Within GGA-PBEsol, AuLiRb2H6 (space group I4/mmm, tetragonal) (under uniaxial strain of +1% in the [100] direction, other dimensions fixed) (remark: doubtful: two programs disagree under PBEsol) is found to have an effective mass of electrons of 0.77 m0.

Within GGA-PBEsol, Heusler GaMnCo2 is found to have an orbital contribution to the magnetic moment of the most magnetic element of 0.017 μ_B.